Computed values

tetragonal Pd2PtSn (P4/mmm, No. 123) by r2SCAN => D(E_F) with spin-orbit interaction 0.23 per eV per atom